Simulation summary

| crystal | symmetry | method | remark | energy of mixing ΔE_mix (reference states: CoAl and PtAl, both in space group Pm-3m) [meV/atom] |
|---|---|---|---|---|
| Al2PtCo | P4/mmm, #123 | r²SCAN | doubtful: the cell and its end members may not have kept one structure | 10.41 |